compound, system, theory, remark, result
pristine ruthenium (0001) substrate, "surface Ru atom (bonded to 9 Ru, and to Mo of the adsorbate; level with the adsorbate-free surface's top heavy atom) beside reacted MoOCl4 (split into ClMoO (on Ru) and 3 × Cl (on Ru)), coverage 0.99 × 10¹⁴ cm⁻²", PBEsol ΔSCF on r2SCAN+rVV10 geometries, "its lab check passed, but had no case like this; other products may be lower", "core-level Ru 3d5/2 binding energy (from the Fermi level, calibrated to one measured line) 279.88 eV; core-level Ru 3d5/2 binding-energy shift (relative to the substrate's own line) -0.11 eV"
RuAl(110) (clean surface), "Ru atom (bonded to 7 C, and to 2 Al and 2 Ru of the surface) of intact adsorbed Ru(EtCp)2, coverage 1.00 × 10¹⁴ cm⁻²", PBEsol ΔSCF on r2SCAN+rVV10 geometries, "its lab check passed, but had no case like this; partly dissociated, with a bond stretched by over 18%; its calibration, in a metal, may not carry over; at best metastable, as a reacted form is lower; less sure for a transition metal in a compound", "core-level Ru 3d5/2 binding energy (from the Fermi level, calibrated to one measured line) 279.64 eV"